Calculated properties

formula & symmetry & system & theory & remark & substitution energy E_sub [eV] \\
\hline
high-temperature Ru2Ge3 & - & Zn_Ge center (5-fold site), 1 in 24 & PET-OMat-S (machine-learned potential) & - & 0.7 \\
CaAl2O4 & P2_1/m, #11 & Sn_Al center (site 1 of 2), 1 in 8 & HSE06 hybrid DFT & - & 6.9 \\
NiCo2Ge2 & Pmma, #51 & In_Ge center (9-fold site), 1 in 12 & DFT (PBEsol) & - & 1.0 \\
UBi2O6 & P-3m1, #164 & Sb_Bi center, 1 in 8 & HSE06 hybrid DFT & doubtful: it includes the strain energy of another functional's geometry & 0.3 \\
chalcopyrite AgAlTe2 & - & Cd_Al center, 1 in 8 & r2SCAN meta-GGA & - & 1.0 \\
La8As3Se5 & R-3m & Br substituting for Se (site 1 of 3), 1 in 10 & vdW-DF3-opt1 & doubtful: it includes the strain energy of another functional's geometry & 0.8 \\
SrGa2Te4 & Cccm, #66 & Ag_Sr center, 1 in 4 & SG4 & doubtful: it includes the strain energy of another functional's geometry & 4.4 \\
BaAu2Ga2 & P4/nmm, #129 & Al_Ga center (4-fold site), 1 in 16 & optB88-vdW & doubtful: it includes the strain energy of another functional's geometry & -0.1 \\
SrMg4Pd2 & P42/mnm & Au substituting for Pd, 1 in 8 & optPBE-vdW & - & -0.2 \\
Ir2PtNiAl4 & P4mm & Zn substituting for Ir (8-fold site), 1 in 8 & r2SCAN+rVV10 & - & 2.3 \\
LiBa5Nb4O15 & R-3m, #166 & N_O center (site 1 of 3), 1 in 15 & r2SCAN meta-GGA & - & 2.9 \\
TiNiAl5 & P4/mmm & Zn substituting for Ni, 1 in 4 & DFT (PBEsol) & doubtful & 2.5 \\
Sc2MoSi2 & P4/mbm, #127 & Ta_Sc center, 1 in 12 & OFR2 & doubtful: it includes the strain energy of another functional's geometry & 0.2 \\
Sn2Mo2S7Te & Cm & W substituting for Mo, 1 in 6 & DFT (PBEsol) & - & 0.1 \\
La2Ir3Ga & R-3m, #166 & Pt_Ir center, 1 in 12 & optB88-vdW & doubtful: it includes the strain energy of another functional's geometry & -0.7 \\
Zr2TiMo3N6 & P312 & O substituting for N, 1 in 18 & GAM & doubtful: it includes the strain energy of another functional's geometry & -2.1 \\
gray tin (Sn) & - & Hf_Sn center, 1 in 32 & HSE06 hybrid DFT & doubtful: it includes the strain energy of another functional's geometry & 2.0 \\
Cu3SbSe4 & I-42m & Bi substituting for Cu (site 2 of 2), 1 in 24 & WC & doubtful: it includes the strain energy of another functional's geometry & 0.5 \\
ordered AlAs0.5Sb0.5 & C2/m, #12 & Si_Sb center, 1 in 18 & optPBE-vdW & doubtful: it includes the strain energy of another functional's geometry & 0.6 \\
BaAu2GaAl & Cmme, #67 & Cd_Au center (4-fold site), 1 in 12 & rMS-RPBEl & doubtful: it includes the strain energy of another functional's geometry & 1.0 \\
IrAl2 & P31m, #157 & Sn_Al center (13-fold site), 1 in 36 & r2SCAN meta-GGA & - & 1.5 \\
stannite Cu2CdGeSe4 & I-42m & Ru substituting for Cd, 1 in 4 & SCAN+rVV10 & doubtful: it includes the strain energy of another functional's geometry & 2.3 \\
Mg4NbRh5 & P4/mmm, #123 & vanadium substituting for niobium, 1 in 4 & DFT (PBEsol) & - & 0.3 \\
AgCu2Al5 & Cm, #8 & Ga_Al center (next to 3 Ag, 5 Al and 5 Cu), 1 in 15 & PET-OMAD-S (machine-learned potential) & - & 0.2 \\